Compound  Case  Functional  Remark  Pt 4f7/2 BE (vs. E_F, one-point calibration to experiment) [eV]  Pt 4f7/2 chemical shift referenced to the substrate's own Pt 4f7/2 line [eV]
adsorbate-free Pt(111)  surface Pt atom (bonded to 9 Pt, and to Hf of the adsorbate; 0.1 Å above the adsorbate-free surface's top heavy atom; one of 2 alike) beside intact adsorbed Hf(NMe2)4, coverage 0.94 per nm²  RPBE ΔSCF on r2SCAN+rVV10 geometries  its lab check passed, but had no case like this  70.97  -0.09